Formula & Space group & Case & Method & Vacuum work function [eV] \\
\hline
CGaHf$_3$ & Cmcm & (130) facet & r²SCAN & 4.00 \\